{"formula": "Cd4Hg2SeTe5", "sg": "P3m1", "xc": "MACE-MPA-0 (machine-learned potential)", "bulk modulus [GPa]": 34}
{"formula": "GaSrSb", "sg": "P3m1", "xc": "PET-OMat-S+D3(BJ) (machine-learned potential)", "bulk modulus [GPa]": 40}